Calculated properties

When trigonal SnHfZrSe6 [No. 156] (constrained to the ZrTiSnSe6 lattice) is calculated with r2SCAN+rVV10, the theoretical minimum direct band gap is 1.213 eV.